| formula | symmetry | system | method | remark | result |
|---|---|---|---|---|---|
| Cs2HfCl4Br2 | C2/m | +1% biaxial strain in the (100) plane | vdW-DF3-opt1 | - | ΔE vs. the undeformed cell 0.622 meV per atom; average in-plane stress (tensile positive) 0.332 GPa |
| Cu4ZrS4 | I-42m, no. 121 | +1.6% biaxial strain in the (110) plane, other dimensions held | PBEsol | - | ΔE vs. the undeformed cell 5.498 meV per atom; average in-plane stress (tensile positive) 2.962 GPa |
| NaGaAs | C2/m, no. 12 | +3.38% shear strain between [001] and [010] | PET-MAD-S 1.6 (machine-learned potential) | - | ΔE vs. the undeformed cell 1.137 meV per atom; τ 0.479 GPa |
| Si-III | - | -1.2% uniaxial strain along [111] | GFN1-xTB (tight binding) | - | ΔE vs. the undeformed cell 0.913 meV per atom; uniaxial tensile stress (negative in compression) -1.155 GPa |
| MgCd4S2Se3 | Imm2 | +1.5% biaxial strain in the (001) plane | PET-OMat-S (machine-learned potential) | - | ΔE vs. the undeformed cell 1.740 meV per atom; average in-plane stress (tensile positive) 0.661 GPa |
| KCd2InSe4 | I-42m | +3% biaxial strain in the (001) plane | WC | doubtful: it relaxed to a cell whose proportions differ from the given one's by over 8% | ΔE vs. the undeformed cell 4.788 meV per atom; average in-plane stress (tensile positive) 1.093 GPa |
| MoPd4 | R-3m, no. 166 | +1.5% biaxial strain in the (0001) plane | SevenNet-0 (machine-learned potential) | - | ΔE vs. the undeformed cell 6.195 meV per atom; average in-plane stress (tensile positive) 4.112 GPa |
| AlBNAs | R3m, no. 160 | -3% biaxial strain in the (11-20) plane, other dimensions held | MS2 | - | ΔE vs. the undeformed cell 31.03 meV per atom; average in-plane stress (tensile positive) -14.16 GPa |